Calculated properties

Formula, Symmetry, Theory, Formation energy per atom [eV/atom]
Mg2Zn5Se2Te5, R3m, PET-OMat-S (machine-learned potential), -0.7